Task: estimate the PBEsol result for SnSi3C4 in P-43m (-1% biaxial strain in the (111) plane).
Answer: average volume per atom 11 Å3/atom